DFT results

[r2SCAN+rVV10] Tl2PbO2 [Pnma]: energy of formation = -0.88 eV/atom
[r2SCAN+U] Cr3 Li2 O8 W1 [#9]: density = 5.69 g/cm³, energy above competing phases = 18 meV/atom